DFT results

PBE+D3(BJ) run on HfPtSe₄ in P2/m, no. 10 finished: lattice constant a = 5.892 angstrom, lattice parameter b = 3.740 angstrom, c = 6.104 angstrom, calculated density = 8.518 g/cm^3, mean nearest-neighbour distance = 2.574 angstrom, mean Hf–neighbor distance (6 nearest neighbors) = 2.663 angstrom
GGA-PBEsol run on GaAl5P6 in P1, neutral O interstitial, 48-atom cell, from the pure elements finished: formation energy = -1.86 eV
LDA run on Au₄PbSiP₂Sb₂ in Amm2, no. 38 finished: average DOS within approximately ±0.4 eV of the Fermi level = 0.372 states/eV per atom
GGA-PBE run on ordered Ga₀.₅Al₀.₅N in R3̄m, no. 166 (remark: doubtful: it includes the strain energy of another functional's geometry) finished: E_form = -0.61 eV/atom
vdW-DF run on CrFe2 in P-3m1, (10-10) surface, 13.7 Å film (remark: doubtful: it includes the strain energy of another functional's geometry) finished: surface energy = 2.75 J/m^2
LDA run on ordered TaWSe₃.₅Te₀.₅ in Cm, no. 8 (remark: doubtful) finished: average DOS within approximately ±0.4 eV of the Fermi level = 0.458 states/eV per atom
AM05 run on rutile VO2 in P42/mnm, (001) surface, 7.0 Å film finished: net spin moment = 0.19 μB/atom
rev-vdW-DF2 run on ordered W₀.₂₅Mo₀.₇₅Se₁.₂₅Te₀.₇₅ in P3m1, no. 156, neutral missing Se atom (site 2 of 5), 36-atom cell, from the pure elements finished: formation energy = 3.23 eV
GGA-PBEsol run on Fe₃Ru in Imm2, no. 44 finished: average DOS within approximately ±0.4 eV of the Fermi level = 1.223 states/eV per atom, Drude ħω_p (rms average over x, y and z) = 6.575 eV, direction-averaged ρλ = 4.787 10⁻¹⁶ Ω m²
r²SCAN run on Cs2NF, (100) film, about 7 Å thick (on the ordered crystal's own axes), with K for the outermost Cs finished: WF = 1.01 eV
GGA-PBE run on ZrTi2C3 in P-3m1, (10-10) surface, 8.2 Å film finished: WF = 4.00 eV
PBE+D3(BJ) run on NbWS₃Se in P3m1, no. 156, neutral missing Se atom, 24-atom cell finished: avg. 1NN radial relaxation around the defect (+ outward, − inward) = 0.118 angstrom, max. displacement of host atoms = 0.269 angstrom